[r²SCAN] hexagonal InP in P6_3mc, hexagonal, B4 structure, tensile axis ∥ [2-1-10], uniaxial stress state: length of the most stretched In–P bond at 12.5% tensile strain = 2.667 Å, length of the most stretched In–P bond at 15% tensile strain = 2.694 Å, length of the most stretched In–P bond at 17.5% tensile strain = 2.721 Å, length of the most stretched In–P bond at 20% tensile strain = 2.749 Å, length of the most stretched In–P bond at 22.5% tensile strain = 2.777 Å, length of the most stretched In–P bond at 25% tensile strain = 2.804 Å